- SrAgZn2Al (Imm2): r2SCAN formation energy from the elements -0.24 eV per atom
- Pu$_3$TlK$_2$O$_{12}$ (R$\bar{3}$m): r2SCAN formation energy from the elements -2.23 eV per atom